{"compound": "K4H3Br", "space_group": "Pm-3m", "method": "rSCAN", "remark": "doubtful: it includes the strain energy of another functional's geometry", "energy of mixing ΔE_mix (reference states: KBr and KH, both in space group Fm-3m) [meV atom⁻¹]": 69.56}